formula & space group & case & theory & κC/(κP + κC) at T = 300 K (phonon BTE, HSE06, mass substitution on one element) [%] & proportion of heat-carrying phonon scattering due to 4-phonon interactions at 300 K (Peierls-Boltzmann equation, HSE06 hybrid functional, one element assigned a different mass) [%] & 50% heat accumulation mean free path Λ50 at 300 K from the Boltzmann transport equation (HSE06, mass substitution on one element) [nm] & a-axis lattice thermal conductivity at 300 K (BTE, HSE06, atomic mass of one element modified) [W m⁻¹ K⁻¹] & κph,b (300 K, HSE06 BTE, modified mass for one atomic species) [W m⁻¹ K⁻¹] & lattice thermal conductivity along the c axis at 300 K (BTE, HSE06) with the atomic mass of one element altered [W m⁻¹ K⁻¹] \\
\hline
TiPt2O6 & #18 & temperature: 300, mass of: Pt, mass: 47.9 & Boltzmann equation in the hybrid HSE06, with Pt's mass set to 47.9 & 9.37 & 12.8 & 37.6 & 7.83 & 9.03 & 7.42 \\